Computed values

| Formula | Space group | System | Functional | Surface energy [J/m²] |
|---|---|---|---|---|
| HfZr2N(010) slab | #36 | - | DFT-r2SCAN | 1.81 |
| CaZnGa3 | I4mm | (112) surface | DFT-r2SCAN | 0.81 |
| chalcopyrite AgGaSe2(101) slab | #122 | - | r2SCAN+rVV10 | 0.49 |
| δ-TaN(100) slab | - | - | DFT-r2SCAN | 1.18 |
| Ni2Si(101) slab | #62 | spin-unpolarized | DFT-r2SCAN | 2.04 |
| SrRhSi2(10-1) slab | #11 | - | DFT-r2SCAN | 1.09 |
| LaSnBi(111) slab | #129 | - | r2SCAN+rVV10 | 0.65 |
| Sc3InO2(001) slab | #59 | - | DFT-r2SCAN | 1.06 |
| MnGa4(100) slab | #229 | - | DFT-r2SCAN | 1.52 |
| Hf6ZrTi | P-6m2 | (11-21) surface | DFT-r2SCAN | 2.12 |
| alpha-ThSi2-type LaSi2(112) slab | - | - | DFT-r2SCAN | 0.76 |
| NdMgCu4(100) slab | #216 | - | DFT-r2SCAN | 1.31 |
| BaSrInNbO6(210) slab | #216 | - | DFT-r2SCAN | 1.34 |
| Mn2FeSn(001) slab | #44 | - | DFT-r2SCAN | 1.51 |
| Ba3Al2Ge3(100) slab | #62 | - | DFT-r2SCAN | 0.43 |
| FeNiSb4 | P2/m | (10-1) surface | DFT-r2SCAN | 0.93 |
| Bi8Te3(01-18) slab | #166 | - | DFT-r2SCAN | 0.36 |
| BaGa2Sb2(301) slab | #62 | - | r2SCAN+rVV10 | 0.74 |
| cubic Laves phase LaAl2(100) slab | #227 | - | DFT-r2SCAN | 1.24 |
| RbYTe2(20-21) slab | #194 | - | r2SCAN+rVV10 | 0.52 |
| Mg2ZnP2(10-12) slab | #156 | - | DFT-r2SCAN | 0.73 |
| ordered Zr0.8Ti0.2N(001) slab | #87 | - | DFT-r2SCAN | 1.52 |
| LaGeSb(130) slab | #63 | - | DFT-r2SCAN | 0.77 |
| Ga15Sn8TaO32 | P1 | (12-1) surface | DFT-r2SCAN | 0.57 |
| CdZnGa4S8 | P-4 | (100) surface | r2SCAN+rVV10 | 0.92 |
| Y4TeS2(0001) slab | #166 | - | DFT-r2SCAN | 1.01 |
| PbCu2HgSeS3(100) slab | #8 | - | DFT-r2SCAN | 0.30 |
| PtSnSe(110) slab | #198 | - | DFT-r2SCAN | 1.07 |
| Zr6Ni16Al7(211) slab | #225 | spin-unpolarized | DFT-r2SCAN | 2.30 |
| Y2NiAl4Ge2(118) slab | #139 | spin-unpolarized | DFT-r2SCAN | 1.22 |
| Na2ReO3(11-1) slab | #12 | - | DFT-r2SCAN | 0.99 |
| Ta2Mn3Ir | P63/mmc | (10-11) surface | DFT-r2SCAN | 2.64 |